DFT results

Within PBE+D3(BJ), Ti3MoSe4Te3S (Pm) is found to have a volume of 21.6 Å³ per atom.
cubic perovskite SrTaO3 (Pm-3m) was studied in revPBE, where its volume equals 13.6 Å³ per atom.